Simulation summary

Formula	Space group	Functional	Remark	Result
tetragonal VGeP	I4mm, tetragonal	N12	-	elastic stiffness coefficient c13 97.02 GPa; elastic stiffness coefficient c33 261.4 GPa; elastic stiffness coefficient c44 145.1 GPa; polycrystalline Poisson's ratio ν (Hill average) 0.191; speed of sound (longitudinal, polycrystalline) 7.303 km s⁻¹; polycrystalline shear wave velocity 4.513 km s⁻¹
monoclinic In6P4SbAs	Cm, monoclinic	DFT (PBEsol)	without LO-TO splitting	ω_max(Γ) 318 cm-1
orthorhombic AsTaO4	Cmc21, orthorhombic	r²SCAN+D3(BJ)-ATM	-	average electronic part of the relative permittivity 5.112; n∞ (orientational average) 2.261
monoclinic CuAg2C3N3Se3	Cm, monoclinic	DFT (PBEsol)	-	hole eff. mass (directional harmonic avg.) 0.508 m_0; Hill-averaged shear modulus GH 8.69 GPa; Hill-averaged Young's modulus 24.09 GPa; maximum zone-centre vibrational frequency of the computational cell 2187 cm-1; polycrystalline Poisson's ratio ν (Hill average) 0.387; speed of sound (longitudinal, polycrystalline) 3.587 km s⁻¹